When the Cl<sub>N</sub> defect in Mn<sub>6</sub>CN<sub>2</sub> (space group #162) (on 1 of 6 sublattice sites) is calculated with r²SCAN, the lattice constant a is 5.020 Å, the lattice constant c is 4.554 Å, the mean distance from the doped site to its 6 nearest neighbours is 2.353 Å and the change in volume per atom is 9.775 %.